Within r²SCAN+rVV10, La<sub>3</sub>SeS<sub>2</sub> (Immm, No. 71) is found to have a lightness (L*) of 60, a CIE a* of 28, a CIELAB b* (+ yellow, − blue) of 10 and a chroma C* of 30. Within r²SCAN shifted to the HSE06 gap, PaSiO<sub>4</sub> (I4<sub>1</sub>/amd, No. 141) is found to have a refractive index n (λ → ∞) of 1.82, an optical dielectric constant of 3.33, a real part of the complex refractive index at 589 nm of 1.85, a Δn(λ → ∞) of 0.039, a Δn(589 nm) of 0.036 and a photon energy hν at the 1 per micron onset of direct absorption of 3.26 eV.